First-principles data

1. a shorted capacitor of wurtzite GaN (0001) between N-ended NbN(111) electrodes, 8 cation planes thick, rock-salt NbN strained to fit the film, abrupt single-domain model: PBEsol in Quantum ESPRESSO on r2SCAN+rVV10 geometries (remark: not checked against measurements) electric field across the film thickness (negative when opposing the polarisation) -2.0 MV/cm
2. shorted BaTiO3-based FeCAP (P4mm phase, (001) orientation) with Pt(001) electrodes, 13 cation planes thick, ending in TiO2, fcc Pt strained to fit the film, abrupt single-domain model: PBEsol on r2SCAN+rVV10 geometries (remark: not checked against measurements; carriers spilled into the film in r2SCAN+rVV10, so barriers and fields reflect a pinned band edge, not the interface) electric field across the film thickness (negative when opposing the polarisation) -2.0 MV/cm
3. wurtzite Zn0.67Mg0.33O(0001) film sandwiched between Nb-terminated NbN(111) electrodes under short-circuit conditions, 8 cation planes thick, ordered alloy with zigzag chains of the rarer cation, rock-salt NbN strained to fit the film, single domain: RPBE on r2SCAN+rVV10 geometries (remark: not checked against measurements; an interface reacted; carriers spilled into the film in r2SCAN+rVV10, so barriers and fields reflect a pinned band edge, not the interface) electric field across the film thickness (negative when opposing the polarisation) -3.8 MV/cm
4. zero-bias MIM junction of FE Hf0.5Zr0.5O2(001) (Pca2_1) with Mo(110) on both sides, 8 cation planes thick, ordered alloy, bcc Mo strained to fit the film, abrupt single-domain model, polarization counted from cubic fluorite, with 1/2 N added for each outermost cation at its top interface, polarized toward the top interface: r2SCAN+rVV10 (remark: not checked against measurements) electric field across the film thickness (negative when opposing the polarisation) -0.4 MV/cm
5. a shorted capacitor of polar (Pca21) HfO2 (001) between Re(0001) electrodes, 8 cation planes thick, hcp Re strained to fit the film, abrupt single-domain model, polarization counted from cubic fluorite: RPBE on r2SCAN+rVV10 geometries (remark: not checked against measurements; the electrode is strained by up to 5.3%) electric field across the film thickness (negative when opposing the polarisation) 5.7 MV/cm
6. zero-bias MIM junction of FE HfO2(001) (Pca2_1) with V(110) on both sides, 8 cation planes thick, bcc V strained to fit the film, abrupt single-domain model, polarization counted from cubic fluorite: r2SCAN+rVV10 (remark: not checked against measurements) electric field across the film thickness (negative when opposing the polarisation) -2.1 MV/cm
7. wurtzite Al0.67Sc0.33N(0001) film sandwiched between Zr-terminated ZrN(111) electrodes under short-circuit conditions, 8 cation planes thick, ordered alloy with zigzag chains of the rarer cation, rock-salt ZrN strained to fit the film, abrupt single-domain model: self-consistent HSE06 on r2SCAN+rVV10 geometries (remark: not checked against measurements; a hybrid is unreliable in the metal) electric field across the film thickness (negative when opposing the polarisation) -3.6 MV/cm
8. IrAl(001)/PbTiO3(001)/IrAl(001) capacitor (P4mm film, Ir-terminated electrodes) under short-circuit boundary conditions, 16 cation planes thick, ending in TiO2 below and PbO above, CsCl-type IrAl strained to fit the film, abrupt single-domain model, polarized away from the top interface: LDA on r2SCAN+rVV10 geometries (remark: not checked against measurements; the electrode is strained by up to 8.3%; carriers spilled into the film in r2SCAN+rVV10, so barriers and fields reflect a pinned band edge, not the interface) electric field across the film thickness (negative when opposing the polarisation) -2.5 MV/cm